amorphous In-Ga oxide (In:Ga = 1:1), O atom (bonded to 2 In and 1 Ga; to 3 In and 1 Ga without the defect; 2.29 Å from the defect) at an O vacancy (charge 0; the missing O was bonded to 1 In and 2 Ga; nearest metals Ga at 1.7 Å, Ga at 1.7 Å, In at 2.5 Å, In at 2.9 Å and Ga at 3.2 Å)
functional: r2SCAN
remark: such values missed their lab check; a learned potential made the glass
nuclear quadrupole coupling constant C_Q of ¹⁷O: 4.97 MHz
electric field gradient asymmetry parameter: 0.44

two-atom system of uncharged C and Ba in free space, lowest-energy state found, with respect to the isolated atoms
functional: scalar-relativistic ωB97M-V
remark: not checked against measurements
E_int at R = 1.6 Å: 1.379 eV
E_int at R = 1.8 Å: -0.966 eV
E_int at R = 2 Å: -1.816 eV

cymene adsorbed on Ru(0001), cymene: p-cymene
functional: rev-vdW-DF2
remark: this method missed its lab check on binding energies
ΔG of adsorption at 200 °C and a pressure of 10 Pa, harmonic adsorbate model: -1.32 eV
ΔG of adsorption at 300 °C and a pressure of 10 Pa, harmonic adsorbate model: -1.00 eV
ΔG of adsorption at 400 °C and a pressure of 10 Pa, harmonic adsorbate model: -0.69 eV

Ga-site-doped GaAs (F-43m) with 8.1×10²⁰ Be atoms per cm³ (3.7% of that sublattice), periodic dopants in the neutral charge state, lattice vectors of the r2SCAN-relaxed undoped host, spin-orbit effects omitted
functional: r2SCAN
remark: the same calculation in HSE06 missed its lab check
shift of the absorption onset to higher energy on adding as many holes to the rigid bands of the undoped host: 0.471 eV
optical effective mass of the undoped host at the same hole concentration in the rigid-band approximation: 0.413 m_0
unscreened plasmon energy of the undoped host at matched hole density in the rigid-band approximation (RBA): 1.65 eV

8-layer MoS2 nanosheet with atomic planes ordered AbA BcB CaC AbA BcB CaC AbA BcB from bottom to top, sites labeled bottom to top, uppercase for anions and lowercase for cations
functional: rev-vdW-DF2 with spin-orbit coupling
remark: not checked against measurements
electrostatic potential offset of layer 2 relative to layer 1 (averaged over each layer's atoms, layers labelled from the bottom): -53.1 mV
electrostatic potential offset of layer 3 relative to layer 2 (averaged over each layer's atoms, layers labelled from the bottom): -63.2 mV
electrostatic potential offset of layer 4 relative to layer 3 (averaged over each layer's atoms, layers labelled from the bottom): -63.2 mV
electrostatic potential offset of layer 5 relative to layer 4 (averaged over each layer's atoms, layers labelled from the bottom): -63.3 mV
electrostatic potential offset of layer 6 relative to layer 5 (averaged over each layer's atoms, layers labelled from the bottom): -63.2 mV
electrostatic potential offset of layer 7 relative to layer 6 (averaged over each layer's atoms, layers labelled from the bottom): -63.4 mV

elementary step SiBr2I2* + * → SiBrI2* + Br* on tetragonal WSi2(112) with Si termination
functional: r2SCAN+rVV10//rev-vdW-DF2
remark: not checked against measurements; an adsorbate has partly split; a pose with a barely broken bond is lower
reaction energy with each species adsorbed separately: -1.46 eV

gas-phase silylation Pt(acac)2 + Si2H6 → Pt(SiH3)(acac) + SiH3OC(CH3)(CHC(CH3)(O)), acac: acetylacetonate
functional: PBE0-D3(BJ)//ωB97X-D3(BJ)
remark: not checked against measurements; a species has a lower, rearranged form
enthalpy change from reactants to products at 298 K: 69.3 kJ mol⁻¹

gaseous Zr(MeCp)2(OMe)⁻, singlet, anion of: methoxobis(methylcyclopentadienyl)zirconium
functional: ωB97X-D3(BJ)
remark: more diffuse functions might bind the anion more
vibrational zero-point energy: 7.161 eV

boron-doped wurtzite AlN (4.17% of cation sites), zero stress, one Al46B2N48 special quasirandom structure (SQS), single-domain
functional: r2SCAN
remark: not checked against measurements
stiffness tensor element c11: 414 GPa
stiffness tensor element c12: 139 GPa
stiffness tensor element c13: 107 GPa
stiffness tensor element c33: 392 GPa
stiffness tensor element c44: 125 GPa

surface decomposition of HCHO* to HCO* + H* on the Si termination of CoSi2(111)
functional: rev-vdW-DF2
remark: not checked against measurements
reaction energy with each species adsorbed separately: -0.05 eV

La on Hf's site in a stack of orthorhombic Hf0.5Zr0.5O2 between TiN(111) electrodes with 5.6 more O per nm², 2.8 Å from the electrode's outer plane at interface 1, at a site bonded to 7 O, 6.3×10¹³ per cm²
functional: r2SCAN
remark: one site in one model; the oxide holds a little charge at the Fermi level; only its sign was checked against measurements
shift in electron barrier height (positive if the EWF increases): 0.10 eV

vacuum-separated HfO2 (-111) slab containing 6 cation layers and constructed from the monoclinic structure (space group P21/c), uncovered surfaces, 2×1 periodic cell
functional: r2SCAN+rVV10
remark: not checked against measurements
surface energy γ (mean of both faces): 1.50 J/m2
energy measured from that of the bulk P21/c monoclinic structure: 340.9 meV per cation
absolute vacuum-level difference between the two surfaces: 0.00 eV

low-cristobalite SiO2 (101) facet terminated by single silanols at 4.9/nm², Ta atom (in C8H24N4Ta; bonded to 4 N, and to O of the surface) of the adsorbed product of the step O-H* + Ta(NMe2)5 → O-Ta(NMe2)4* + HNMe2, adsorbate coverage of 0.61 per nm²
functional: PBEsol ΔSCF on r2SCAN+rVV10 geometries
remark: not checked against measurements; the product may have lower forms; less sure for a transition metal in a compound
core-level Ta 4f7/2 binding-energy shift (relative to Ta bonded to 5 N in gaseous Ta(NMe2)5): 0.88 eV

diamond cubic silicon, pair made of interstitial C and a substitutional C impurity, energetically preferred configuration in each charge state
functional: HSE06
remark: the spin is unsure
ΔEf (q = 0) at a hydrostatic volume change ΔV/V0 = -1.5%: -63 meV
ΔEf (q = 0) at a hydrostatic volume change ΔV/V0 = +1.5%: 61 meV
change in defect formation energy at -2% biaxial strain in the (001) plane, most favorable orientation, charge state 0: -464 meV
change in defect formation energy at +2% biaxial strain in the (001) plane, most favorable orientation, charge state 0: -68 meV
E_form(ε = -1%) − E_form(ε = 0), uniaxial σ ∥ [110], q = 0, lowest-energy orientation: -107 meV
E_form(ε = +1%) − E_form(ε = 0), uniaxial σ ∥ [110], q = 0, lowest-energy orientation: -17 meV

polar orthorhombic (Pca21) ZrO2 with Al on 12.5% of the cation sites, Ge on 6.25% of the cation sites and compensating vacancies on 3.12% of the O sites, stress-free, one quasi-random Zr26Al4Ge2O62 cell, single domain, axis 1 the long one and 3 along the polarization as counted from fluorite
functional: r2SCAN+rVV10
remark: not checked against measurements; the polar phase is strongly distorted
stiffness tensor element c11: 252 GPa
stiffness tensor element c22: 340 GPa
stiffness tensor element c33: 314 GPa
stiffness tensor element c23: 123 GPa
stiffness tensor element c13: 73 GPa
stiffness tensor element c12: 106 GPa

reaction Rh(acac)(CO)2* → Rh(CO)2* + acac* on Rh(111) precovered with 10.2 Si per nm², 1.57 nm² cell, acac: acetylacetonate
functional: r2SCAN+rVV10//rev-vdW-DF2
remark: the same calculation in rev-vdW-DF2 missed its lab check on clean surfaces' barriers; the slab's lower magnetic state isn't used; it binds differently on the clean surface
ETS(covered) − ETS(clean), both relative to the gas phase: -0.32 eV